Computed values

formula, symmetry, case, method, remark, surface energy γ [J/m^2]
CdSiN2, Pna21, (210) surface, DFT-r2SCAN, may be polar, 1.88
AgCuAl2S4, Pc, (110) surface, DFT-r2SCAN, -, 0.53